DFT results

* Na$_5$HCl$_4$ (space group I4/mmm, No. 139), (100) slab, 7.8 Å film: r2SCAN meta-GGA ionization potential 5.40 eV